When CuNb2Br2F12 (P-1) is calculated with rev-vdW-DF2, the calculated monolayer E_g,dir − E_g is 0.08 eV, the ionisation energy of a free-standing layer is 8.23 eV, the work function difference ΔΦ between the two faces of a free-standing layer is 0.00 eV, the calculated bulk-to-monolayer band-gap widening is 0.05 eV and the areal magnetization of an isolated monolayer is 0 μB per nm².
We ran r2SCAN+U+rVV10 on Ni14O13F2 (R-3m) and found that its calculated monolayer E_g,dir − E_g is 0.09 eV, its ionisation energy of a free-standing layer is 8.22 eV, its work function difference ΔΦ between the two faces of a free-standing layer is 0.00 eV, its calculated bulk-to-monolayer band-gap widening is 0.00 eV and its areal magnetization of an isolated monolayer is 0 μB per nm².
We ran r2SCAN+rVV10 on HoOCl (holmium oxychloride) (P4/ncc) (orbitals: Cl Ho O) (remark: 4f levels left out) and found that its calculated monolayer E_g,dir − E_g is 0.03 eV, its ionisation energy of a free-standing layer is 7.60 eV, its work function difference ΔΦ between the two faces of a free-standing layer is 0.00 eV, its calculated bulk-to-monolayer band-gap widening is 0.25 eV and its exfoliation energy per unit area is 10.7 meV/Å^2.